We ran HSE06 hybrid DFT on Ga_Mo in free-standing monolayer 2H-MoTe$_2$ (remark: a lower bound, as the guest's own compounds aren't counted; not checked against measurements) and found that its formation energy when neutral (Mo-rich, with Ga from solid Ga) is 3.04 eV and its formation energy when neutral (Te-rich, with Ga from solid Ga) is 2.04 eV.

We ran r2SCAN+rVV10 on Ca on W's site in free-standing monolayer 2H-WSe2 (remark: a lower bound, as the guest's own compounds aren't counted; not checked against measurements) and found that its formation energy when neutral (W-rich, with Ca from fcc Ca) is 1.48 eV and its formation energy when neutral (Se-rich, with Ca from fcc Ca) is -0.14 eV.

When a freestanding GaSe monolayer with one Se atom replaced by CH is calculated with HSE06 hybrid DFT (remark: a lower bound, as the guest's own compounds aren't counted; not checked against measurements), the formation energy when neutral (Ga-rich, with C from graphite and H from H2 gas) is 1.74 eV and the formation energy when neutral (Se-rich, with C from graphite and H from H2 gas) is 3.16 eV.

We ran rev-vdW-DF2 on W substituting for Mo in an isolated 2H-MoS$_2$ monolayer biaxially stretched by 4% (remark: a lower bound, as the guest's own compounds aren't counted; not checked against measurements) and found that its formation energy when neutral (Mo-rich, with W from bcc W) is 0.16 eV and its formation energy when neutral (S-rich, with W from bcc W) is -2.38 eV.

We ran rev-vdW-DF2 on Si replacing one Ge atom in isolated 1L puckered GeSe (remark: a lower bound, as the guest's own compounds aren't counted; not checked against measurements) and found that its formation energy when neutral (Ge-rich, with Si from diamond-structure Si) is 0.54 eV and its formation energy when neutral (Se-rich, with Si from diamond-structure Si) is 0.25 eV.

When Ru_Se in free-standing monolayer 2H-MoSe$_2$ is calculated with rev-vdW-DF2 (remark: a lower bound, as the guest's own compounds aren't counted; not checked against measurements), the formation energy when neutral (Mo-rich, with Ru from hcp Ru) is 3.81 eV and the formation energy when neutral (Se-rich, with Ru from hcp Ru) is 4.73 eV.